AlLuB₄ (Cmmm, orthorhombic) by r²SCAN -> B 2p electron count per atom (filled states) 2.6, occupied B 2p band center relative to the Fermi level -5.12 eV
CaSr₄F₁₀ (I4/m, tetragonal) by r²SCAN -> F 2p electron count per atom (filled states) 5.8, barycentre of the filled part of the F 2p band referenced to the valence band edge Ev -0.85 eV
CsHg2MnI8 (P-1) by r2SCAN+U+rVV10 -> I 5p electron count per atom (filled states) 5.4, occupied I 5p band center relative to the Fermi level -1.59 eV
Zn₃Cu₄Sc₂ (C2/m, monoclinic) by r²SCAN -> Sc 3d electron count per atom (filled states) 2.2, occupied Sc 3d band center relative to the Fermi level -2.10 eV, Cu 3d electron count per atom (filled states) 9.7, occupied Cu 3d band center relative to the Fermi level -3.31 eV, Zn 3d electron count per atom (filled states) 10, occupied Zn 3d band center relative to the Fermi level -7.39 eV
Al₃Rh₄Mn (I4/mmm, tetragonal) by r²SCAN -> Mn 3d electron count per atom (filled states) 5.5, occupied Mn 3d band center relative to the Fermi level -2.85 eV, Rh 4d electron count per atom (filled states) 8.5, occupied Rh 4d band center relative to the Fermi level -3.03 eV, Al 3p electron count per atom (filled states) 2.1, occupied Al 3p band center relative to the Fermi level -4.22 eV
Sn₂Pt₇Ba₃ (R3̄m, rhombohedral) by r²SCAN -> Ba 5p electron count per atom (filled states) 6.0, occupied Ba 5p band center relative to the Fermi level -13.58 eV, Pt 5d electron count per atom (filled states) 9.2, occupied Pt 5d band center relative to the Fermi level -3.14 eV, Sn 5s electron count per atom (filled states) 1.5, occupied Sn 5s band center relative to the Fermi level -8.20 eV
double perovskite IrLa₂NaO₆ by r²SCAN -> La 5d electron count per atom (filled states) 1.1, barycentre of the filled part of the La 5d band referenced to the valence band edge Ev -3.75 eV, La 4f electron count per atom (filled states) 0.2, barycentre of the filled part of the La 4f band referenced to the valence band edge Ev -2.74 eV, Ir 5d electron count per atom (filled states) 6.3, barycentre of the filled part of the Ir 5d band referenced to the valence band edge Ev -4.47 eV
AgTeF₅ (C2/c, monoclinic) by r²SCAN -> F 2p electron count per atom (filled states) 5.5, barycentre of the filled part of the F 2p band referenced to the valence band edge Ev -4.80 eV
Hf₃YF₁₅ (P1̄, triclinic) by r²SCAN -> Y 4d electron count per atom (filled states) 0.9, barycentre of the filled part of the Y 4d band referenced to the valence band edge Ev -2.62 eV, Hf 5d electron count per atom (filled states) 1.4, barycentre of the filled part of the Hf 5d band referenced to the valence band edge Ev -3.09 eV, F 2p electron count per atom (filled states) 5.6, barycentre of the filled part of the F 2p band referenced to the valence band edge Ev -1.81 eV
Zn₃Cr₂V₄C₃ (C2/c, monoclinic) by r²SCAN -> C 2p electron count per atom (filled states) 3.3, occupied C 2p band center relative to the Fermi level -4.61 eV
ZrHf₂Se₆ (C2/m, monoclinic) by r2SCAN+rVV10 -> Hf 5d electron count per atom (filled states) 2.7, Zr 4d electron count per atom (filled states) 2.6, Se 4p electron count per atom (filled states) 4.5, barycentre of the filled part of the Se 4p band referenced to the valence band edge Ev -2.55 eV
AuFeMn₂N (P4/mmm, tetragonal) by r²SCAN -> N 2p electron count per atom (filled states) 4.4, occupied N 2p band center relative to the Fermi level -6.06 eV
PtPd₆CaSr₂B₂ (R3̄m, rhombohedral) by r²SCAN -> Pd 4d electron count per atom (filled states) 9.3, occupied Pd 4d band center relative to the Fermi level -3.57 eV, Pt 5d electron count per atom (filled states) 9.3, occupied Pt 5d band center relative to the Fermi level -2.67 eV, B 2p electron count per atom (filled states) 2.5, occupied B 2p band center relative to the Fermi level -4.57 eV
InIrZr₂ (P4/mmm, tetragonal) by r²SCAN -> Zr 4d electron count per atom (filled states) 3.1, occupied Zr 4d band center relative to the Fermi level -2.24 eV, Ir 5d electron count per atom (filled states) 7.9, occupied Ir 5d band center relative to the Fermi level -3.36 eV, In 5s electron count per atom (filled states) 1.1, occupied In 5s band center relative to the Fermi level -5.95 eV
RbPtPaTe3 (Cmcm) by r2SCAN+rVV10 -> Rb 4p electron count per atom (filled states) 6.0, barycentre of the filled part of the Rb 4p band referenced to the valence band edge Ev -12.02 eV, Pt 5d electron count per atom (filled states) 9.1, barycentre of the filled part of the Pt 5d band referenced to the valence band edge Ev -3.03 eV, Pa 6d electron count per atom (filled states) 3.0, Pa 5f electron count per atom (filled states) 1.7
MnNi₂Ge (Cmcm, orthorhombic) by r²SCAN -> Ni 3d electron count per atom (filled states) 8.9, occupied Ni 3d band center relative to the Fermi level -2.17 eV, Mn 3d electron count per atom (filled states) 5.6, occupied Mn 3d band center relative to the Fermi level -3.01 eV, Ge 4s electron count per atom (filled states) 1.5, occupied Ge 4s band center relative to the Fermi level -9.73 eV